When a pair made of a substitutional Zr impurity at the Al site and a substitutional Zr impurity at the Al site in AlN (charge +1, spin 1/2, about Cs symmetry, nucleus: Al with 4 N at 1.85 to 1.90 Å, 3.25 Å from the atom with the most spin) is calculated with r²SCAN on HSE06 geometries, the aluminum-27 nuclear quadrupole coupling eQV_zz/h is -3.52 MHz and the ∫(ρ↑ − ρ↓) dV over the atom's Voronoi cell is 0.006 electrons. When Ca on Al's site next to Zr on Al's site in α-Al2O3 (R-3c) (charge +2, spin 1, about C1 symmetry, nucleus: Al with 6 O at 1.80 to 2.03 Å, 1.97 Å from the atom with the most spin, mean of 2 alike) is calculated with r²SCAN on HSE06 geometries, the aluminum-27 nuclear quadrupole coupling eQV_zz/h is 4.82 MHz and the ∫(ρ↑ − ρ↓) dV over the atom's Voronoi cell is -0.006 electrons.